Computed values

When Cu$_{3}$In$_{5}$Ni$_{2}$ (P3m1) is calculated with r²SCAN, the DOS near E$_{F}$ (about ±0.2 eV) is 0.496 states/eV per atom. When Mo$_{3}$Nb$_{4}$Ni$_{2}$ (P$\bar{3}$m1) (-2.25% axial strain along [1$\bar{1}$00] at fixed cross-section) is calculated with HSE06, the DOS near E$_{F}$ (about ±0.2 eV) is 0.625 states/eV per atom, the ΔE vs. the undeformed cell is 8.460 meV atom⁻¹ and the σ (uniaxial, tension positive) is -8.014 GPa. We ran r2SCAN-L on Co$_{3}$Ni (P$\bar{6}$m2) (under biaxial strain of +0.5% in the (0001) plane) and found that its DOS near E$_{F}$ (about ±0.2 eV) is 0.896 states/eV per atom, its average Fermi velocity is 3.185 10⁵ m/s, its spin polarization near the Fermi level is -68.62 %, its maximum site-projected spin moment is 1.730 μB, its ΔE vs. the undeformed cell is 0.426 meV atom⁻¹ and its mean in-plane normal stress in the tension-positive convention is 2.249 GPa. We ran HSE06 on CoMn$_{2}$Sn (F$\bar{4}$3m) and found that its DOS near E$_{F}$ (about ±0.2 eV) is 0.224 states/eV per atom, its spin polarization near the Fermi level is 11.48 % and its maximum site-projected spin moment is 3.948 μB. When Ag$_{2}$PtSc (P4/mmm) is calculated with MN12-SX, the DOS near E$_{F}$ (about ±0.2 eV) is 0.450 states/eV per atom and the average Fermi velocity is 6.541 10⁵ m/s. When C$_{4}$NbZr$_{4}$ (I4/m) is calculated with PBEsol+SOC, the DOS near E$_{F}$ (about ±0.2 eV) is 0.471 states/eV per atom. We ran r²SCAN on Sr2IrGe (R3m) and found that its DOS near E$_{F}$ (about ±0.2 eV) is 0.808 states/eV per atom, its G$_{Hill}$ is 9.98 GPa, its VRH Young's modulus is 26.83 GPa, its single-crystal elastic constant C11 is 78.44 GPa, its single-crystal elastic constant C12 is 39.52 GPa and its single-crystal elastic constant C13 is 6.58 GPa. When AuCu$_{3}$ (Pmm2) is calculated with LDA, the DOS near E$_{F}$ (about ±0.2 eV) is 0.298 states/eV per atom and the average Fermi velocity is 9.311 10⁵ m/s. When FeGeMn (P6$_{3}$/mmc) is calculated with PBEsol, the DOS near E$_{F}$ (about ±0.2 eV) is 0.744 states/eV per atom, the spin polarization near the Fermi level is 2.74 % and the maximum site-projected spin moment is 2.272 μB. When AgMg$_{5}$Rh (P4/mmm) is calculated with TM, the DOS near E$_{F}$ (about ±0.2 eV) is 0.423 states/eV per atom. When GeLiZn (P6$_{3}$/mmc) is calculated with PBEsol, the DOS near E$_{F}$ (about ±0.2 eV) is 0.219 states/eV per atom, the G$_{Hill}$ is 29.71 GPa, the VRH Young's modulus is 76.18 GPa, the single-crystal elastic constant C11 is 153.6 GPa, the single-crystal elastic constant C12 is 43.13 GPa and the single-crystal elastic constant C13 is 18.75 GPa. When Hg$_{3}$SeSnTe$_{3}$ (R3m) is calculated with PBEsol, the DOS near E$_{F}$ (about ±0.2 eV) is 0.393 states/eV per atom. We ran vdW-DF2 on SrAgAl3Ga3 (P4mm) (-1% biaxial strain in the (100) plane) (remark: doubtful) and found that its DOS near E$_{F}$ (about ±0.2 eV) is 0.249 states/eV per atom. We ran TPSS on NbFeIrNi (Pmmm) (-3% biaxial strain in the (001) plane) and found that its DOS near E$_{F}$ (about ±0.2 eV) is 0.522 states/eV per atom, its average Fermi velocity is 4.156 10⁵ m/s, its spin polarization near the Fermi level is -45.34 % and its maximum site-projected spin moment is 1.788 μB. When La$_{3}$RhSn$_{2}$Zn$_{3}$ (P$\bar{6}$2m) is calculated with r²SCAN, the DOS near E$_{F}$ (about ±0.2 eV) is 0.365 states/eV per atom. When Fe$_{2}$Mn (P$\bar{3}$m1) is calculated with PBEsol, the DOS near E$_{F}$ (about ±0.2 eV) is 1.302 states/eV per atom, the average Fermi velocity is 2.721 10⁵ m/s, the spin polarization near the Fermi level is 44.94 %, the maximum site-projected spin moment is 1.965 μB, the magneto-crystalline anisotropy energy per atom (positive values indicate an easy axis) is 0.032 meV atom⁻¹ and the MCA energy density (+ easy axis, − easy plane) is 0.487 MJ/m³. When LiMgPdSn-type CoFeGaMn (under biaxial strain of -0.75% in the (001) plane) is calculated with OFR2, the DOS near E$_{F}$ (about ±0.2 eV) is 1.251 states/eV per atom, the average Fermi velocity is 1.634 10⁵ m/s, the spin polarization near the Fermi level is -29.06 % and the maximum site-projected spin moment is 2.554 μB. We ran AM05 on La5As4Bi (I4/mmm) (-3% uniaxial strain along [110], other dimensions held) and found that its DOS near E$_{F}$ (about ±0.2 eV) is 0.108 states/eV per atom. We ran vdW-DF-cx on Ag$_{8}$Zr (I4/mmm) and found that its DOS near E$_{F}$ (about ±0.2 eV) is 0.651 states/eV per atom. When Ir$_{2}$Nb$_{3}$Ti$_{3}$ (Pmm2) is calculated with r2SCAN+D3(BJ)-ATM+SOC, the DOS near E$_{F}$ (about ±0.2 eV) is 0.801 states/eV per atom. We ran PBEsol+D3(BJ) on rhombohedral Bi (R-3m) (+1.5% uniaxial strain along [11-20], other dimensions held) (remark: doubtful: the k-mesh, or the interpolation on it, may be too coarse) and found that its DOS near E$_{F}$ (about ±0.2 eV) is 0.111 states/eV per atom. We ran r²SCAN on Pd$_{5}$Pt$_{4}$ (I4/mmm) (at p = 6 GPa) and found that its DOS near E$_{F}$ (about ±0.2 eV) is 1.295 states/eV per atom. When CSnV$_{2}$ (Ama2) is calculated with PBEsol, the DOS near E$_{F}$ (about ±0.2 eV) is 0.866 states/eV per atom. We ran LDA on FeCo2Ga3 (P4/mmm) and found that its DOS near E$_{F}$ (about ±0.2 eV) is 0.665 states/eV per atom and its maximum site-projected spin moment is 0.000 μB. When FeCo3N (Pm-3m) (+2.4% uniaxial strain along [110], other dimensions held) is calculated with rMGGAC, the DOS near E$_{F}$ (about ±0.2 eV) is 0.566 states/eV per atom, the spin polarization near the Fermi level is -82.49 % and the maximum site-projected spin moment is 3.297 μB. We ran PBEsol on AsPdYb (P$\bar{6}$2m) (remark: doubtful: two programs disagree under PBEsol) and found that its DOS near E$_{F}$ (about ±0.2 eV) is 0.484 states/eV per atom. When AlB$_{2}$ (P6/mmm) (+1% strain applied along the [1$\bar{1}$00] axis) is calculated with GW (G0W0 from PBEsol), the DOS near E$_{F}$ (about ±0.2 eV) is 0.117 states/eV per atom. When NbS$_{2}$ (R$\bar{3}$m) is calculated with optB88-vdW, the DOS near E$_{F}$ (about ±0.2 eV) is 0.646 states/eV per atom and the average Fermi velocity is 4.113 10⁵ m/s. We ran v2-sregTM on Mn$_{4}$NbTi$_{3}$ (Pmmm) and found that its DOS near E$_{F}$ (about ±0.2 eV) is 0.990 states/eV per atom. We ran SG4 on Hf$_{2}$Pt$_{3}$RuSi$_{4}$ (P$\bar{4}$m2) (at p = 15 GPa) and found that its DOS near E$_{F}$ (about ±0.2 eV) is 0.318 states/eV per atom. We ran HISS+SOC on NbW7 (P4/mmm) (at 16 GPa) and found that its DOS near E$_{F}$ (about ±0.2 eV) is 0.233 states/eV per atom. When Cu$_{3}$Ti$_{4}$W (P4/mmm) is calculated with LDA, the DOS near E$_{F}$ (about ±0.2 eV) is 1.232 states/eV per atom, the spin polarization near the Fermi level is 0.57 % and the maximum site-projected spin moment is 0.362 μB.